With r2SCAN, we obtain for Mg22SnTe24 (space group Pmm2) a volume per atom of 34 Å^3/atom.